* monoclinic Ca2LaNbO6 in Pc, #7, Ca(La) defect, in the growth that favours it most: r2SCAN with HSE06 band edges ΔH_f (E_F = E_VBM + E_g/2) -0.28 eV
* orthorhombic-I zirconia, Hf(Zr) defect, in the growth that favours it most: r2SCAN with HSE06 band edges (remark: further charges may be stable) ΔH_f (E_F = E_VBM + E_g/2) 0.05 eV
* La2TiO5 in Pnma, interstitial Ti, in the growth that favours it most: r2SCAN with HSE06 band edges (remark: further charges may be stable) ΔH_f (E_F = E_VBM + E_g/2) -1.85 eV
* trigonal barium tetragermanate (BaGe4O9) in P321, #150, Ba(i) defect, in the growth that favours it most: r2SCAN with HSE06 band edges ΔH_f (E_F = E_VBM + E_g/2) 1.19 eV
* orthorhombic magnesium niobate (MgNb2O6) in Pbcn, #60, F(O) defect, site 8d at 0.08 0.12 0.59, in the growth that favours it most: r2SCAN with HSE06 band edges ΔH_f (E_F = E_VBM + E_g/2) -0.76 eV
* monoclinic Sr2InTaO6 in C2/m, #12, Mg(In) defect, in the growth that favours it most: r2SCAN with HSE06 band edges ΔH_f (E_F = E_VBM + E_g/2) -0.55 eV
* rhombohedral thorium nitride fluoride (ThNF) in R-3m, #166, Gd(Th) defect, in the growth that favours it most: r2SCAN with HSE06 band edges ΔH_f (E_F = E_VBM + E_g/2) 0.23 eV
* tetragonal Sr3BN3 in P4/mmm, #123, B(i) defect, in the growth that favours it most: r2SCAN with HSE06 band edges (remark: further charges may be stable) ΔH_f (E_F = E_VBM + E_g/2) 1.15 eV
* hexagonal Tb3WO6(BO3) in P63, #173, Tb(W) defect, in the growth that favours it most: r2SCAN with HSE06 band edges ΔH_f (E_F = E_VBM + E_g/2) 3.75 eV
* Hf2ON2 in I4/mmm, N on O's site, in the growth that favours it most: r2SCAN with HSE06 band edges ΔH_f (E_F = E_VBM + E_g/2) 1.57 eV
* rhombohedral La2MgNiO6 in R-3, #148, Mg(Ni) defect, in the growth that favours it most: r2SCAN with HSE06 band edges ΔH_f (E_F = E_VBM + E_g/2) 2.26 eV
* sillenite Bi12TiO20, Pb(Bi) defect, in the growth that favours it most: r2SCAN with HSE06 band edges ΔH_f (E_F = E_VBM + E_g/2) 0.24 eV
* orthorhombic Cu2MoO4 in Fddd, #70, Nb(Mo) defect, in the growth that favours it most: r2SCAN with HSE06 band edges (remark: further charges may be stable) ΔH_f (E_F = E_VBM + E_g/2) 0.73 eV
* tetragonal Ba3Zr2O7 in I4/mmm, #139, Ba(i) defect, in the growth that favours it most: r2SCAN with HSE06 band edges (remark: further charges may be stable) ΔH_f (E_F = E_VBM + E_g/2) 0.64 eV
* BaY2Si2O7F2 in P-1, V on Y's site, site 2i at 0.17 0.2 0.62, in the growth that favours it most: r2SCAN with HSE06 band edges ΔH_f (E_F = E_VBM + E_g/2) 0.99 eV
* ZnTa2O6 in Pbcn, Al on Zn's site, in the growth that favours it most: r2SCAN with HSE06 band edges (remark: further charges may be stable) ΔH_f (E_F = E_VBM + E_g/2) -0.92 eV